Computed values

Q: What does TASK give for Ga_Si near the SiO$_{2}$/GaN polar-face interfaces (GaN(0001)/a-SiO$_{2}$, Ga face, interface 1, 5.9 Å into a-SiO$_{2}$, site coordinated by 4 O) (remark: one site in one model; shallow levels aren't counted)?
A: The stable charge across the gap of GaN is -1 e.